monoclinic vanadium ditelluride (C2/m) was studied in r2SCAN+rVV10, from the optical spectrum, where its ħω_p (Drude) equals 2.95 eV.
Within HSE06 hybrid DFT, orthorhombic SrZn2O3 (Pmn2_1) is found to have a calculated bandgap of 3.24 eV.
Within r2SCAN meta-GGA, monoclinic SiTeS (P2_1/c) is found to have an average volume per atom of 31.3 A^3/atom.
tetragonal Y4Cu2AuSb8 (P-4m2) was studied in r2SCAN+rVV10, where its E_f equals -0.76 eV/atom.
Sr2Ag5Ga5 (Pmmm) was studied in r2SCAN, harmonic, where its lowest Γ-point optical phonon frequency (r2SCAN, negative if imaginary) equals 53 cm⁻¹, its r2SCAN maximum zone-center phonon frequency without the nonanalytic correction equals 191 cm⁻¹, its lowest r2SCAN phonon frequency at zone-boundary points q = G/2 (negative if imaginary) equals 32 cm⁻¹, its r2SCAN imaginary soft-mode frequency (most negative value, 0 if none) equals 0 cm⁻¹, its upper limit of the r2SCAN phonon spectrum equals 213 cm⁻¹ and its mean vibrational frequency from the r²SCAN functional equals 105 cm⁻¹.
Al4CO4 (Cmc21) was studied in r2SCAN meta-GGA, where its average sound velocity vm equals 5.72 km/s, its maximum speed of sound in any direction equals 10.47 km/s, its minimum acoustic velocity v_min over all propagation directions equals 4.50 km/s, its polycrystalline acoustic impedance equals 25.4 MRayl and its Cahill–Watson–Pohl κL,min at T = 300 K equals 1.44 W/mK.
Within r2SCAN with independent particles and HSE06's gap, where absorption reaches 1 per μm, chalcopyrite zinc tin phosphide (I-42d) is found to have a photon energy at which the absorption coefficient reaches 1 μm⁻¹ of 1.78 eV.
rhombohedral Mn7F16 (R-3) was studied in Boltzmann equation in r2SCAN+U, where its mean fractional phonon linewidth ⟨Γ/ω⟩ at T = 300 K from r²SCAN+U equals 11.4 %.
Within r2SCAN meta-GGA, TiTaB4 (P6/mmm) is found to have an E_f of -0.93 eV/atom.
orthorhombic AuGe4 (Ccce) was studied in r2SCAN meta-GGA, where its average volume per atom equals 19.0 A^3/atom.
Within r2SCAN+U, spinel magnesium indium oxide is found to have a magnetic moment of 0.00 μ_B/atom.
The (010) surface of LaFe2Al10 (Cmcm) was studied in r2SCAN meta-GGA, where its γ_surf equals 1.28 J/m2.
Within phonons at Γ and the response to a field (r2SCAN+rVV10), tetragonal Cd2SnSiAs4 (I-4) is found to have a static dielectric constant used in AMSET of 15.2 and an effective phonon energy for polar optical scattering of 25 meV.
orthorhombic HfFe6Al6 (011) (Immm) was studied in r2SCAN meta-GGA, where its work function φ equals 4.14 eV.
Within r2SCAN's bands fitted to HSE06's (with spin-orbit coupling), antiperovskite Ca3BiN (Pm-3m) (temperature: 600, bands: hse06, carriers: electrons, doping: 19) is found to have a bandgap of the input band structure (HSE06 with SOC) of 0.63 eV.
Within r2SCAN meta-GGA, the (110) surface of Mg2Si2Sb3P (C2) (remark: may be polar) is found to have a γ_surf of 0.71 J/m2.
Within r2SCAN meta-GGA, hexagonal scandium monotelluride (20-23) (P6_3/mmc) (remark: perhaps lowered by a distortion) is found to have a γ_surf of 0.69 J/m2.
orthorhombic Bi24V2O41 (P222) was studied in DFT (PBEsol), where its average volume per atom equals 15.9 A^3/atom.
Within r2SCAN meta-GGA, tetragonal Hf2Hg (I4/mmm) is found to have a calculated bandgap of 0.00 eV.
Within r2SCAN meta-GGA, orthorhombic Sr6PdAu2 (Pnnm) is found to have a magnetic moment of 0.00 μ_B/atom.
tetragonal Al4SnSb2Te (I-42m) was studied in HSE06+D3, where its calculated bandgap equals 1.58 eV.
cubic AcFeO3 (211) (Pm-3m) was studied in r2SCAN+U, where its γ_surf equals 1.39 J/m2.
Within r2SCANh, monoclinic niobium(III) oxide (C2/c) is found to have a density ρ of 6.93 g/cm³ and an energy relative to the most stable decomposition products of 44 meV/atom.
hexagonal Sc3Co2In4 (P-6) was studied in r2SCAN+DMFT at 600 K with a fixed double counting, where its change in resistivity ρ on lowering the assumed scattering rate from Γ to Γ/10 equals 75 %.
monoclinic PdSiS3 (C2/m) was studied in r2SCAN meta-GGA, where its density ρ equals 3.45 g/cm³, its energy relative to the most stable decomposition products equals 11 meV/atom and its E_coh per atom equals 4.16 eV/atom.
tetragonal Zr5Si3 (100) (I4/mcm) was studied in r2SCAN meta-GGA, where its γ_surf equals 1.95 J/m2.
MgTiN2 (R-3m) was studied in HSE06 hybrid DFT, where its calculated bandgap equals 1.31 eV.
Within r2SCAN meta-GGA, RuCu2Zn5 (I4/mmm) is found to have a r2SCAN square-wire resistivity ρ (w = 8 nm, T = 300 K) of 30.7 micro-ohm cm.
chalcopyrite AuInS2 was studied in r2SCAN meta-GGA, where its E_f equals -0.39 eV/atom.
Within HSE06 hybrid DFT, rhombohedral Sr2GaSbO6 (R-3) is found to have an E_f of -2.28 eV/atom.
rhombohedral Bi3InS6 (R3m) was studied in r2SCAN+rVV10, where its κ-weighted median phonon MFP (r2SCAN, BTE, 300 K) equals 18.7 nm, its average lattice thermal conductivity κL at 300 K without isotope scattering (Boltzmann transport equation, r2SCAN) equals 1.46 W/mK, its four-phonon contribution to the total scattering rate of heat-carrying phonons at 300 K (BTE, r2SCAN) equals 13.7 % and its largest principal value of the r2SCAN BTE lattice thermal conductivity tensor at 300 K equals 1.92 W/mK.
monoclinic Pb3GeO5 (100) (P2_1) was studied in r2SCAN meta-GGA, where its γ_surf equals 0.41 J/m2.